DFT results

* magnesium oxide (space group Fm-3m), scandium–boron defect pair (Sc_{Mg}–B_{Mg}), charge 0, atom: Sc with 6 O at 2.02 to 2.48 Å, part of the defect: r2SCAN Bader charge of Sc (ground state) 1.90 e